First-principles data

We ran DFT-LDA on a (101)-oriented surface of LiLuF4 in I41/a, no. 88 (film 9.2 angstroms in thickness) and found that its conduction band minimum below the vacuum level is 2.18 eV.
We ran r²SCAN on a (10-11)-oriented surface of CeTi2O6 in P-31m, no. 162 (film 13.0 angstroms in thickness) and found that its conduction band minimum below the vacuum level is 5.50 eV.
When a neutral selenium vacancy (next to 3 Ga) in a sheet of ordered In0.25Ga0.75Se0.75S0.25 (48 atoms/cell) is calculated with HISS (remark: doubtful), the conduction band minimum below the vacuum level is 4.35 eV.
When a (100)-oriented surface of ordered PbSe0.4Te0.6 in I4/mmm, no. 139 (film 8.9 angstroms in thickness) is calculated with DFT-LDA, the conduction band minimum below the vacuum level is 4.30 eV.
When the (010) surface of MnSbS2Cl in Pnma (5.7 Å film) is calculated with GGA-PBEsol (remark: not the ground state), the conduction band minimum below the vacuum level is 4.44 eV.
We ran GGA-PBEsol on a (100)-oriented surface of ordered Ga0.8Al0.2Sb in I-4, no. 82 (film 4.8 angstroms in thickness) and found that its conduction band minimum below the vacuum level is 4.31 eV.
When a sheet of Ga2TeS is calculated with SOGGA, the conduction band minimum below the vacuum level is 4.20 eV.
We ran HSE on a (100) film of Na3CrO4 (about 10 Å thick (on the ordered crystal's own axes), with S for the outermost O) (remark: doubtful) and found that its conduction band minimum below the vacuum level is 4.16 eV.
When the (010) surface of Cs2TlAs in Amm2 (11.2 Å film) is calculated with GGA-PBEsol, the conduction band minimum below the vacuum level is 1.76 eV.
When a (100)-oriented surface of Cs2ReFBr5 in I4mm, no. 107 (film 3.7 angstroms in thickness) is calculated with HISS (remark: not the ground state), the conduction band minimum below the vacuum level is 3.24 eV.
We ran r2SCAN+D3(BJ) on a (100)-oriented surface of ordered Hg0.6Zn0.4Te in Imm2, no. 44 (film 8.9 angstroms in thickness) and found that its conduction band minimum below the vacuum level is 3.90 eV.
When Ti substituting for Hf (next to 2 S and 4 Se) in a sheet of Hf2Zr3S7Se3 (1 in 4) is calculated with TASK, the conduction band minimum below the vacuum level is 5.06 eV.
We ran r2SCAN+rVV10 on neutral selenium on the tellurium site (site 4 of 6) in a sheet of Bi5SbSe3Te6 (30 atoms/cell) (remark: doubtful) and found that its conduction band minimum below the vacuum level is 4.79 eV.
We ran HSE on a 2D form of Li2IrCl6 in R-3, no. 148 (1L) (remark: doubtful) and found that its conduction band minimum below the vacuum level is 6.80 eV.
When a (100)-oriented surface of ordered Sc0.2In0.6Ga0.2N in Imm2, no. 44 (film 5.2 angstroms in thickness) is calculated with r²SCAN (remark: doubtful: the cells may differ in a second way, such as a distortion that only some of them made, so their differences needn't come from the stated change), the conduction band minimum below the vacuum level is 4.38 eV.
When the (11-20) surface of Ca4N2BrI in R-3m (3.7 Å film) is calculated with GGA-PBEsol, the conduction band minimum below the vacuum level is 1.88 eV.